DFT results

At the harmonic transition-state theory on RPBE//rev-vdW-DF2 level, CH3OH* dissociation into CH3O* + H* on the Ru(0001) surface at an acac coverage of 2.5 nm⁻² (1.59 nm² cell, acac: acetylacetonate) shows a log10 of the backward rate constant in s⁻¹ (300 °C, per site at unit coverages) of -3.0.